Simulation summary

monoclinic SnZnNa$_{2}$Se$_{2}$S$_{2}$ (space group No. 5)
functional: PET-OMat-S (machine-learned potential)
ΔH$_{f}$: -0.76 eV atom⁻¹

trigonal GaInScN$_{3}$ (space group No. 156)
functional: r²SCAN
minimum optical phonon frequency ω$_{min}$ at the Γ point (imaginary modes negative): 113.0 cm⁻¹
isotropic average of the lattice thermal conductivity tensor at 300 K: 6.194 W m⁻¹ K⁻¹
κ$_{lat}$ ⊥ c at 300 K: 6.440 W m⁻¹ K⁻¹
c-axis component of the lattice thermal conductivity tensor at 300 K: 5.700 W m⁻¹ K⁻¹
isotropic average of the lattice thermal conductivity tensor at 300 K in the absence of isotopic disorder: 6.205 W m⁻¹ K⁻¹

tetragonal InAu$_{2}$Pt (space group No. 123)
functional: HSE
computed VBM–CBM gap: 0.00 eV

AgCd2InS4 (space group I-42m), -1.5% biaxial strain in the (001) plane
functional: LDA
mean atomic volume: 23.7 Å³ per atom